Formula & Space group & System & Method & Remark & Result \\
\hline
C14 Laves phase CaLi2 & No. 194 & r2SCAN-optimized geometry & PBEsol + Boltzmann transport with a constant mean free path & the same calculation in r2SCAN missed its lab check; a component's sign depends on the scattering that is assumed & ordinary weak-field Hall coefficient at 295 K (negative if electron-like) (field along a) 0.878 ×10⁻¹⁰ m³/C; ordinary weak-field Hall coefficient at 295 K (negative if electron-like) (field along c) -1.60 ×10⁻¹⁰ m³/C; ordinary weak-field Hall coefficient at 295 K (negative if electron-like) (averaged over directions) 0.053 ×10⁻¹⁰ m³/C \\
otherwise H-passivated Si(001)-2×1 surface & - & reaction SnH4(g) → SnH3* + H* (dissociative adsorption) at the two atoms of one dimer (bare Si and bare Si), surface cell area 2.36 nm² & transition-state theory on rev-vdW-DF2//r2SCAN+rVV10 & r2SCAN+rVV10 missed its lab check on barriers; a lower path may exist & log10 of the rate of crossing the barrier in s⁻¹ (from the gas at 1 Torr, per free site, 600 °C) 4.5; log10 of the rate of crossing the barrier in s⁻¹ (from the gas at 1 Torr, per free site, 800 °C) 4.1; log10 of the rate of crossing the barrier in s⁻¹ (from the gas at 1 Torr, per free site, 1000 °C) 3.9 \\
rutile TiO2 with 2 Ti replaced by La and 1 oxygen vacancy in a supercell of 12 formula units & - & lowest-energy configuration in the search, zero-stress geometry, symmetry P1, a ≤ b along the parent rutile axes & r2SCAN+rVV10 & this method missed its lab check; the rutile cell is probably only metastable; the rutile cell is partly reconstructed; the rutile cell can't hold a distortion that may lower it; the cell is polar, so this may be a frozen ferroelectric's response; undoped rutile TiO2 comes out much too soft & soft-mode frequency along a 108 cm-1; soft-mode frequency along b 68 cm-1; soft-mode frequency along c 74 cm-1; soft-mode share of the ionic permittivity along a 0.17; soft-mode share of the ionic permittivity along b 0.11; soft-mode share of the ionic permittivity along c 0.13 \\
monoclinic ZrO2 & P21/c & Cl on O's site, charge +2, spin 1/2, on the O site with 3 Zr at a mean 2.09 Å, about C1 symmetry, nucleus: Zr with 6 O at 2.02 to 2.33 Å and 1 Cl at 2.45 Å, 2.33 Å from the atom with the most spin & PBEsol on HSE06 geometries & this charge is never the stable one; the sign means little, as η is near 1 & quadrupole coupling eQVzz/h of ⁹¹Zr 28.2 MHz \\
CH2CC adsorbed on Si-terminated CoSi2(111) & - & - & optB88-vdW//rev-vdW-DF2 & the same calculation in rev-vdW-DF2 missed its lab check & formation energy (against CH4(g) and H2(g)) 4.44 eV \\
pristine Rh(111) & - & O atom (in CO; bonded to C) of reacted Co(CO)3(NO) (split into C2CoNO3 (on Rh) and CO (on Rh)), 1.01 nm⁻² coverage & r2SCAN ΔSCF on r2SCAN+rVV10 geometries & its lab check passed, but had no case like this; other products may be lower & core-level O 1s binding energy (from the Fermi level, calibrated to one measured line) 530.32 eV \\
Co & P63/mmc & cleavage through a sheet of Ag on Co sites in the (0001) plane, 4.78 Ag per nm² or 1 per 4 primitive cells of the plane, neutral cell, cut between atomic planes 1.98 Å apart & GGA-PBEsol & not checked against measurements & relaxed work of separation (both faces together) 4.04 J/m² \\
bare Mo(110) surface & - & MoO2Cl2 adsorbed on a full inhibitor layer of 1,3-dimethylimidazol-2-ylidene (bound by IMe → C5H7N2* + ½ H2; 2.6 per nm²), less one molecule per cell,, 1.54 nm² surface unit cell & r2SCAN+rVV10 & not checked against measurements; its electronic state is in doubt & molecular adsorption energy (negative if bound) -5.30 eV \\
gaseous SOF2 & - & name: thionyl fluoride & r2SCAN-D4//ωB97X-D3(BJ) & not checked against measurements & vertical ionization energy 12.30 eV; adiabatic ionization energy 11.89 eV; anion vertical detachment energy 3.38 eV \\
NF3 adsorbed on an amorphous Al2O3 surface carrying 7.2 F per nm² & - & intact molecule, surface coverage 0.90 nm^-2 & RPBE-D3//r2SCAN+rVV10 & not checked against measurements; partly dissociated, with a bond stretched by over 18%; one small patch, and a learned potential made the glass; the surface is metastable, as it has a lower form; at best metastable, as a reacted form is lower in r2SCAN+rVV10 & adsorption energy (negative if bound) -0.29 eV \\
gas-phase reaction Ru(EtCp)2 + C6H5OH → Ru(OC6H5)(EtCp) + EtCpH & - & second reactant: a molecular model of a phenolic hydroxyl; surface modeled: an oxidised carbon mask, or a resist; EtCpH: 1-ethylcyclopentadiene & ωB97X-D3(BJ) & the new group bends back onto the metal, which a surface may not allow & Ru-O distance (new bond in the first product) 2.03 Å; Ru-O Mayer bond order (new bond in the first product) 0.56; Hirshfeld charge on the Ru in the first product 0.33 e \\
Ni11Hf9 & No. 87 & r2SCAN-optimized geometry & HSE & - & mean Fermi velocity 3.59 ×10⁵ m/s \\
dissociation of adsorbed SiH3Cl into adsorbed SiH2Cl and H on F-covered, Si-terminated tetragonal MoSi2(112) (14.5 F nm⁻²) & - & 1.24 nm² surface supercell & harmonic transition-state theory on RPBE//rev-vdW-DF2 & the surface itself rearranges; the layer rearranges into a higher form than its reference, and a lower one may exist; the layer has a lower arrangement that the search missed; may include a further rebuilding of the surface & log10 of the backward rate constant in s⁻¹ (300 °C, per site at unit coverages) 2.3 \\
aqueous conversion of [Ru(C2H7NO)(H2O)4]³⁺ (octahedral, doublet, ligand bound by 1 alcohol OH and 1 amine N, protonated at coordinated alcohol O) to [Ru(C2H7NO)(H2O)5]³⁺ (octahedral, doublet, ligand bound by 1 amine N, protonated at alcohol O) & - & balanced by liquid water; ligand, in any protonation state: ethanolamine & r2SCAN-D4/SMD//B3LYP-D4 with no outer waters & not checked against measurements & standard Gibbs energy change at 25 °C 9.9 kJ/mol \\
low-density non-crystalline InGaZnO4 (mass density 5.24 g/cm³) & - & O atom (bonded to 2 In, 1 Ga and 1 Zn; 3.18 Å from the defect) at an O vacancy (charge 0; the missing O was bonded to 2 In and 2 Zn; nearest metals In at 1.7 Å, Zn at 1.9 Å, In at 2.1 Å, Zn at 2.1 Å and Ga at 3.4 Å) & LAK on r2SCAN geometries & such values missed their lab check; a learned potential made the glass & quadrupole coupling C_Q of ¹⁷O -2.71 MHz \\
chlorine-transfer step Cp2ScCl* + AlI3* → Cp2Sc* + AlClI3* on Al3Sc(111) with Al/Sc termination & - & - & optB88-vdW//rev-vdW-DF2 & the same calculation in rev-vdW-DF2 missed its lab check; further bonds break past the saddle & activation barrier from the separately adsorbed reactants 0.81 eV \\
CF3C(O)CCO adsorbate on Ir(211) & - & - & rev-vdW-DF2 & - & net Bader charge on the adsorbate -0.76 e; work function change on adsorption (one adsorbate per 1.09 nm²) 0.19 eV; highest harmonic wavenumber of the adsorbate 1476 cm-1 \\
wurtzite AlN with Mg on 16.7% of the cation sites and Ta on 8.33% of the cation sites & - & (0001) film at -1% biaxial strain, one quasi-random Al36Mg8Ta4N48 cell & GGA-PBEsol & the same calculation in r2SCAN+rVV10 missed its lab check & electromechanical coupling kt² 8.9 % \\
gas-phase reaction Zr(MeCp)I3 → Zr(MeCp)I2 + I & - & - & a collision-limit estimate on r2SCAN-D4//PBE0-D3(BJ) & not checked against measurements & log10 of an upper bound on the high-pressure rate constant in s⁻¹ (200 °C) -16.8; log10 of an upper bound on the high-pressure rate constant in s⁻¹ (300 °C) -10.8; log10 of an upper bound on the high-pressure rate constant in s⁻¹ (400 °C) -6.6 \\
zinc-blende AlAs & - & cobalt atom occupying an aluminum lattice site, total magnetization (μB): 2 for q = 0, 3 for q = -1 & HISS & such values missed their lab check & effective phonon energy (charge 0, along the 0/-1 configuration coordinate) 21 meV; relaxation energy (charge -1, from the geometry of charge 0) 0.20 eV; Huang Rhys factor (charge -1, from the geometry of charge 0) 7.4; effective phonon energy (charge -1, along the 0/-1 configuration coordinate) 24 meV; emission width at 0 K (electron capture at charge 0) 0.18 eV \\
BuSH adsorbed on α-cristobalite SiO2(101) with 4.9 single silanols per nm² & - & intact molecule, surface coverage 0.61 nm^-2 & RPBE-D3//r2SCAN+rVV10 & the same calculation in r2SCAN+rVV10 missed its lab check & adsorption energy (negative if bound) -0.64 eV \\
reaction Ni(PF3)4(g) + 2 SiH3N(CH3)2(g) → NiSi2(s) + 4 PF3(g) + 2 CH3NCH2(g) + 4 H2(g) & - & - & optB88-vdW//rev-vdW-DF2 & this method missed its lab check, putting depositions too far uphill & electronic reaction energy 3.72 eV; reaction free energy with each gas at 1 bar (200 °C) -1.52 eV; reaction free energy with each gas at 1 bar (300 °C) -2.46 eV; reaction free energy with each gas at 1 bar (400 °C) -3.40 eV \\
AlN in the flat-layer P6_3/mmc-type hexagonal structure (planarity imposed), 41.7% of cation sites occupied by Er & - & zero external stress, random alloy modelled by one Al28Er20N48 SQS & HSE06 on r2SCAN+rVV10 geometries & this method missed its lab check; 4f levels left out & theoretical band gap (counting any defect levels) 2.4 eV \\
Ti-terminated rock-salt TiN(111) / CsCl-type RuAl(110) junction & - & stack order bottom → top, 10:6 coincidence-lattice match, strained by at most 1.2%, twist angle 19° between consecutive crystals' close-packed rows & PBEsol + Landauer transport & the same calculation in r2SCAN missed its lab check on sharp joins of pure metals; an idealized interface & specific resistance 1.52 fΩ m²; mean electron reflection probability (incident from the lower TiN) 66.5 %; mean electron reflection probability (incident from the upper RuAl) 67.7 %; Landauer conductance per area 0.4409 ×10¹⁵ S/m² \\